DFT results

Within r2SCAN+rVV10, amorphous Al80Mg14Zr6 oxide (remark: a learned potential made the glass) is found to have a density of 3.288 g/cm³, a modulus of elasticity in tension of 143 GPa, a mean cationic coordination number ⟨CN⟩ of 4.66, a mean bond length of 1.860 Å and a formation energy E_f of -3.21 eV/atom. Within r2SCAN+rVV10, non-crystalline SiAlMgBOxNy (Si:Al:Mg:B = 61:15:13:11, O:N = 54:46) (remark: a learned potential made the glass) is found to have a density of 2.719 g/cm³, a modulus of elasticity in tension of 148 GPa, a mean cationic coordination number ⟨CN⟩ of 4.02, a mean bond length of 1.750 Å and a formation energy E_f of -2.03 eV/atom. Within r2SCAN+rVV10, non-crystalline HfAlOxNy (Hf:Al = 93:7, O:N = 95:5) (remark: a learned potential made the glass) is found to have a density of 9.378 g/cm³, a modulus of elasticity in tension of 160 GPa, a mean cationic coordination number ⟨CN⟩ of 6.38, a mean bond length of 2.104 Å and a formation energy E_f of -3.59 eV/atom. non-crystalline Al0.48Y0.31Si0.21O1.605 was studied in r2SCAN+rVV10 (remark: a learned potential made the glass), where its density equals 3.652 g/cm³, its modulus of elasticity in tension equals 102 GPa, its mean cationic coordination number ⟨CN⟩ equals 4.93, its mean bond length equals 1.973 Å and its formation energy E_f equals -3.37 eV/atom.